DFT results

With PET-MAD (a learned potential), we obtain for a Σ3 twist (110) grain boundary in Cu, second form an excess volume of 0.154 Å.